First-principles data

AuInNCl [R3m, rhombohedral] by PBE+D3(BJ) → volume 17.6 A^3/atom